Simulation summary

## c-indium oxide, magnesium-zinc pair (Mg_In–Zn_In), charge -1, spin 1/2, on the In site with 6 O at a mean 2.18 Å and the In site with 6 O at a mean 2.19 Å, about C1 symmetry, nucleus: In with 6 O at 2.14 to 2.26 Å, 2.26 Å from the atom with the most spin
DD-PBE0 on HSE06 geometries results
remark: this charge is never the stable one
¹¹⁵In nuclear quadrupole coupling constant: 170 MHz
Voronoi spin population of the atom: -0.005 electrons